Formula; Symmetry; System; experiment; Method; Result
(112̄0) trigonal As₂CaV₂ surface; #164; slab thickness = 3.9 Å; -; DFT (PBE); "average nearest-neighbor distance 2.465 Å; z_max − z_min of the slab's atomic positions 2.755 Å; shortest interatomic distance 2.195 Å"
(001) rock salt zirconium mononitride surface; #225; slab thickness = 4.6 Å; ZrN (Fm-3m): work function = 3.9 eV; rev-vdW-DF2; work function Φ 2.85 eV
ZrV3; Fm-3m; -; -; DFT (PBE); enthalpy of formation 0.19 eV atom⁻¹
hexagonal AlCNbTi; #187; Ge_Al (next to 6 Al and 6 Ti), 1 out of 8; -; DFT (PBEsol); ΔE_sub -0.52 eV